formula & symmetry & case & theory & remark & smallest-magnitude principal value of the ¹¹⁹Sn hyperfine tensor [MHz] & ¹¹⁹Sn hyperfine A-tensor eigenvalue with the second-largest absolute value [MHz] & principal ¹¹⁹Sn hyperfine coupling constant of largest magnitude [MHz] \\
\hline
rutile SnO2 & P42/mnm & Ni on Sn's site, charge +1, spin 1/2, about C2v symmetry, nucleus: Sn with 6 O at 2.06 to 2.09 Å, 4.89 Å from the atom with the most spin, mean of 4 alike & HSE06 hybrid DFT & the isotropic part lacks core polarization & 8.81 & 10.3 & 10.4 \\